Calculated properties

r2SCAN + SOC predicts that CoRh2Ir (I-4m2, no. 119) has a magnetic anisotropy constant of 0.39 MJ/m³ and a magnetic anisotropy energy of 0.13 meV per magnetic atom.
DFT (r2SCAN) gives Na4IrO4 (I4/m, no. 87) a quadrupole coupling size (Ir) of 1068 MHz and a highest NQR line (Ir) of 534 MHz.
DFT (r2SCAN) predicts that La5ZnGa2 (I4/mcm, no. 140) has a field gradient's asymmetry (Zn) of 0.00.
DFT (r2SCAN) gives sodalite-type Mg4P6N12S (T/K = 600) a lattice thermal conductivity of 18 W/(m K), a lattice thermal conductivity in 100 nm grains of 8.5 W/(m K) and a lattice thermal diffusivity of 6.5 mm²/s.
DFT (r2SCAN) predicts that the Mössbauer hyperfine parameters of 197Au in Ac2AuAs2O (C2/m, no. 12) has a quadrupole splitting (Au) of 5.44 mm/s, a field gradient Vzz (Au) of 50.5 ×10²¹ V/m² and a field gradient's asymmetry (Au) of 0.32.
r2SCAN+rVV10 predicts that Pb2HgO2Cl2 (C2/m, no. 12) has a rms displacement along one axis at 298 K (Pb) of 0.122 Å, a rms displacement along one axis at 298 K (Hg) of 0.122 Å, a rms displacement along one axis at 298 K (O) of 0.113 Å and a rms displacement along one axis at 298 K (Cl) of 0.153 Å.
r2SCAN+U predicts that La2MgMnO6 (R-3) (at 600 K) has a cubic forces at classical thermal displacements percent of harmonic of 18, a four phonon percent of heat carrying phonons scattering of 27 and a tunnelling percent of conductivity of 36.
DFT (r2SCAN) gives RbCoUS3 (Cmcm) a calculated whole band gap of the insulating spin of 2.42 eV.
r2SCAN with HSE06 band edges predicts that the Mg_Ba defect in Ba2Mg(BO3)2 (R-3m, no. 166) (in the growth environment that most promotes this defect) has a formation energy with Fermi level at valence band top (charge +1) of 1.04 eV and a formation energy with Fermi level at valence band top (charge 0) of 1.95 eV.
DFT (r2SCAN) gives the 193Ir Mössbauer spectrum of Y6IrSn2 (P-62m) a quadrupole splitting (Ir) of 2.88 mm/s, a field gradient Vzz (Ir) of 18.7 ×10²¹ V/m² and a field gradient's asymmetry (Ir) of 0.00.
DFT (r2SCAN) predicts that the Mössbauer hyperfine parameters of 193Ir in AgIrSbO6 (P-31c, no. 163) has a quadrupole splitting (Ir) of -0.80 mm/s, a field gradient Vzz (Ir) of -4.97 ×10²¹ V/m² and a field gradient's asymmetry (Ir) of 0.54.
DFT (r2SCAN) gives a-(Bi2O3)0.471(BaO)0.529 (remark: a learned potential made the glass) a static dielectric constant of 18.652.